| compound | case | functional | remark | energy barrier to the tetragonal phase [meV per formula unit] |
|---|---|---|---|---|
| polar orthorhombic (Pca21) Hf0.5Zr0.5O2 with Yb on 12.5% of the cation sites and compensating vacancies on 3.12% of the O sites | cell relaxed to zero stress, single Hf14Zr14Yb4O62 SQS, all units switched together via the tetragonal structure | r²SCAN+rVV10 | not checked against measurements; the reversed state isn't stable | 19.7 |
| polar orthorhombic (space group No. 29) ZrO2 co-substituted with Al (12.5% of cation sites) and Si (6.25% of cation sites) plus compensating O-site vacancies (3.12% of O sites) | cell relaxed to zero stress, single Zr26Al4Si2O62 SQS, all units switched together via the tetragonal structure | r²SCAN+rVV10 | not checked against measurements; the polar phase is strongly distorted; the tetragonal structure is distorted; the reversed state isn't stable | 6.1 |
| polar orthorhombic (space group No. 29) ZrO2 co-substituted with Al (3.12% of cation sites) and Ga (3.12% of cation sites) plus compensating O-site vacancies (1.56% of O sites) | cell relaxed to zero stress, single Zr30AlGaO63 SQS, all units switched together via the tetragonal structure | HSE06 on r²SCAN+rVV10 geometries | not checked against measurements; the reversed state isn't stable | 10.1 |
| polar orthorhombic (Pca21) Hf0.5Zr0.5O2 with Sr on 6.25% of the cation sites and compensating vacancies on 3.12% of the O sites | cell relaxed to zero stress, single Hf15Zr15Sr2O62 SQS, all units switched together via the tetragonal structure | HSE06 on r²SCAN+rVV10 geometries | not checked against measurements; the tetragonal structure is distorted; the reversed state isn't stable | 33.6 |
| polar orthorhombic (Pca21) ZrO2 with Ba on 6.25% of the cation sites and compensating vacancies on 3.12% of the O sites | cell relaxed to zero stress, single Zr30Ba2O62 SQS, all units switched together via the tetragonal structure | HSE06 on r²SCAN+rVV10 geometries | not checked against measurements; the tetragonal structure is distorted; the reversed state isn't stable | 24.5 |
| polar orthorhombic (Pca21) ZrO2 with Ba on 3.12% of the cation sites and compensating vacancies on 1.56% of the O sites | (111) film, -1% biaxial strain, Zr31BaO63 SQS cell, homogeneous polarization switching via the tetragonal phase | HSE06 on r²SCAN+rVV10 geometries | not checked against measurements; the tetragonal structure is distorted; the reversed state isn't stable | 34.8 |
| polar orthorhombic (Pca21) ZrO2 with Al on 6.25% of the cation sites, Gd on 6.25% of the cation sites and compensating vacancies on 3.12% of the O sites | stress-free, one quasi-random Zr28Al2Gd2O62 cell, uniform polarization reversal through the tetragonal structure | r²SCAN+rVV10 | not checked against measurements; a more distorted form of the stress-free polar phase is lower; the tetragonal structure is distorted; the reversed state isn't stable | 14.7 |
| polar orthorhombic (space group No. 29) ZrO2 co-substituted with Y (6.25% of cation sites) and Ga (6.25% of cation sites) plus compensating O-site vacancies (3.12% of O sites) | cell relaxed to zero stress, single Zr28Y2Ga2O62 SQS, all units switched together via the tetragonal structure | HSE06 on r²SCAN+rVV10 geometries | not checked against measurements; the reversed state isn't stable | 2.8 |
| polar orthorhombic (space group No. 29) Hf0.5Zr0.5O2 co-substituted with Y (12.5% of cation sites) and Ce (6.25% of cation sites) plus compensating O-site vacancies (3.12% of O sites) | cell relaxed to zero stress, single Hf13Zr13Y4Ce2O62 SQS, all units switched together via the tetragonal structure | r²SCAN+rVV10 | not checked against measurements; the polar phase is strongly distorted; a more distorted form of the stress-free polar phase is lower; the reversed state isn't stable | 6.8 |
| polar orthorhombic (Pca21) Hf0.5Zr0.5O2 with Ga on 6.25% of the cation sites and compensating vacancies on 1.56% of the O sites | (111) film, +2% biaxial strain, Hf15Zr15Ga2O63 SQS cell, homogeneous polarization switching via the tetragonal phase | r²SCAN+rVV10 | not checked against measurements; the tetragonal structure is distorted; the reversed state isn't stable | 22.0 |
| polar orthorhombic (Pca21) HfO2 with Gd on 12.5% of the cation sites, Ge on 6.25% of the cation sites and compensating vacancies on 3.12% of the O sites | stress-free, one quasi-random Hf26Gd4Ge2O62 cell, uniform polarization reversal through the tetragonal structure | r²SCAN+rVV10 | not checked against measurements; the tetragonal structure is distorted; the reversed state isn't stable | 25.6 |
| polar orthorhombic (Pca21) Hf0.5Zr0.5O2 with Sc on 18.8% of the cation sites and compensating vacancies on 4.69% of the O sites | cell relaxed to zero stress, single Hf13Zr13Sc6O61 SQS, all units switched together via the tetragonal structure | HSE06 on r²SCAN+rVV10 geometries | not checked against measurements; the polar phase is strongly distorted; a more distorted form of the stress-free polar phase is lower; the tetragonal structure is distorted; the reversed state isn't stable | 12.1 |